DFT results

- Rb₄TeSSe₄ [Cm]: r2SCAN formation energy from the elements -0.96 eV per atom
- La₈As₅S₃ [R3̄m]: r2SCAN formation energy from the elements -2.11 eV per atom
- Bi5SbSe3Te6 [Cm]: PET-OMAD-S+D3(BJ) (machine-learned potential) formation energy from the elements -0.26 eV per atom
- Sc₂Ni₃SnGe [Pm]: r2SCAN formation energy from the elements -0.63 eV per atom
- Ba8Cu5AuZn2 [Fmm2]: AM05 (remark: doubtful: it includes the strain energy of another functional's geometry) formation energy from the elements 0.01 eV per atom
- HfTe₃Se [Ama2]: PBEsol formation energy from the elements -0.58 eV per atom
- Ti₄CrWGa₄ [P4/m]: r2SCAN formation energy from the elements -0.37 eV per atom
- Co4Ni [C2/m]: MACE-MPA-0 (machine-learned potential) formation energy from the elements 0.01 eV per atom
- KRbSn₂S₃ [R3̄m]: PBEsol formation energy from the elements -0.72 eV per atom
- Ir₂SbAsTe₂ [P2₁]: r2SCAN (remark: doubtful: two programs disagree under PBEsol) formation energy from the elements -0.49 eV per atom
- La₄Cs₄Se₃STe₄ [R3m]: r2SCAN formation energy from the elements -1.93 eV per atom
- Cd2TaN3 [C2/m]: PBEsol formation energy from the elements -0.18 eV per atom
- Ti₆CoRu₇Al₂ [C2]: HSE06 formation energy from the elements -0.97 eV per atom
- W₂Mo₃S₁₀ [Cm]: SevenNet-0+D3(BJ) (machine-learned potential) formation energy from the elements -1.03 eV per atom
- Nb₅Ru [P4/mmm]: PET-OMat-S (machine-learned potential) formation energy from the elements -0.12 eV per atom
- PdRhRu₁₂ [P2/m]: WC (remark: doubtful: it includes the strain energy of another functional's geometry) formation energy from the elements 0.11 eV per atom
- Ti5InBi2 [I4/mcm]: r²SCAN+SOC (remark: doubtful: it includes the strain energy of another functional's geometry) formation energy from the elements -0.21 eV per atom
- Ba₃SrPBr₅ [Imm2]: PBEsol formation energy from the elements -2.06 eV per atom
- LuNiPb [P6̄2m]: HSE06 formation energy from the elements -0.50 eV per atom
- Nb4Ru8Li3In [Pm-3m]: r2SCAN formation energy from the elements -0.16 eV per atom
- Zr₃TiCo₄Ni₄Zn₄ [I4̄2m]: SevenNet-0 (machine-learned potential) (remark: doubtful: it relaxed to a cell whose proportions differ from the given one's by over 8%) formation energy from the elements -0.37 eV per atom
- K₃AgF₄ [P6₃/mmc]: HSE06 formation energy from the elements -2.33 eV per atom
- cobalt digermanide [C2/m]: PET-OMat-S (machine-learned potential) formation energy from the elements -0.13 eV per atom
- Hf₅S₅Se₃Te₂ [Cm], two-dimensional crystal, 1 layer: LDA (remark: doubtful: it includes the strain energy of another functional's geometry) formation energy from the elements -1.40 eV per atom
- Mg₆Pt₂Ag [P3̄m1]: optPBE-vdW (remark: doubtful: it includes the strain energy of another functional's geometry) formation energy from the elements -0.51 eV per atom
- Ni₅Pt₃Sn₈ [C2/m]: PBEsol formation energy from the elements -0.42 eV per atom
- ScNbGe [P4/nmm]: HSE06 (remark: doubtful: it includes the strain energy of another functional's geometry) formation energy from the elements -0.75 eV per atom
- CuCdHgAlSe₄ [I4̄]: SCAN formation energy from the elements -0.59 eV per atom
- Pt₅NiGeSi₂ [Amm2]: BEEF-vdW (remark: doubtful: it includes the strain energy of another functional's geometry) formation energy from the elements -0.46 eV per atom
- Mg4Au3Bi [R-3m]: r2SCAN formation energy from the elements -0.45 eV per atom
- Fe₄Pt₃Pd₂ [C2/m]: vdW-DF-cx (remark: doubtful: it includes the strain energy of another functional's geometry) formation energy from the elements -0.12 eV per atom
- K4AuCuAs2 [C2/m]: HSE06 formation energy from the elements -0.51 eV per atom